DFT results

crystal & symmetry & system & functional & remark & result \\
\hline
C & Fd-3m & B on C's site next to Ge on C's site, charge 0, spin 1/2, about C3v symmetry, nucleus: C with 4 C at 1.52 to 1.56 Å, 4.23 Å from the atom with the most spin, mean of 3 alike & DFT-HSE06 & - & ¹³C Fermi contact term a 6.50 MHz; ¹³C anisotropic hyperfine parameter b (A∥ = a + 2b) 2.45 MHz; N↑ − N↓ in the atom's Voronoi cell 0.017 electrons; atomic s spin population ρ$_s$ (PAW sphere) 0.001 electrons; atomic p spin population ρ$_p$ (PAW sphere) 0.011 electrons \\
4H-SiC & - & complex of F at an interstitial site and Si-site Sc ($\mathrm{F_{i}}$–$\mathrm{Sc_{Si}}$), 4H polytype, charge +1, spin 1/2, on the quasi-cubic site of Si, about Cs symmetry, nucleus: C with 3 Si at 1.86 to 1.88 Å and 1 Sc at 2.17 Å, with the most spin & r2SCAN on HSE06 geometries & in a test radical the isotropic part was over 25% off the all-electron value & ¹³C Fermi contact term a 103 MHz; ¹³C anisotropic hyperfine parameter b (A∥ = a + 2b) 55.2 MHz \\
BN & F-43m & C on B's site next to Si on B's site, charge +1, spin 1/2, about Cs symmetry, nucleus: C with 3 N at 1.45 Å, part of the defect and with the most spin & DFT-HSE06 & this charge is never the stable one & ¹³C Fermi contact term a 187 MHz; ¹³C anisotropic hyperfine parameter b (A∥ = a + 2b) 79.8 MHz; N↑ − N↓ in the atom's Voronoi cell 0.614 electrons; atomic s spin population ρ$_s$ (PAW sphere) 0.039 electrons; atomic p spin population ρ$_p$ (PAW sphere) 0.416 electrons \\
monoclinic ZrO$_2$ & No. 14 & complex of O-site Cl and O-site C ($\mathrm{Cl_{O}}$–$\mathrm{C_{O}}$), charge -2, spin 1/2, on the O site with 4 Zr at a mean 2.21 Å and the O site with 3 Zr at a mean 2.09 Å, about C1 symmetry, nucleus: C with 4 Zr at 2.13 to 2.21 Å, part of the defect, 4.83 Å from the atom with the most spin & PBEsol on HSE06 geometries & - & ¹³C Fermi contact term a -0.26 MHz; ¹³C anisotropic hyperfine parameter b (A∥ = a + 2b) -0.09 MHz; N↑ − N↓ in the atom's Voronoi cell 0.000 electrons \\